4H-SiC [P63mc], As on Si's site next to N on C's site, 4H polytype, charge +1, spin 1/2, on the hexagonal site of C and the quasi-cubic site of Si, about Cs symmetry, nucleus: C with 4 Si at 1.86 to 1.90 Å, 4.67 Å from the atom with the most spin, mean of 2 alike; r²SCAN on HSE06 geometries (remark: in a test radical the isotropic part was over 25% off the all-electron value); isotropic ¹³C hyperfine coupling constant: 15.3 MHz; ¹³C anisotropic hyperfine parameter b (A∥ = a + 2b): 1.09 MHz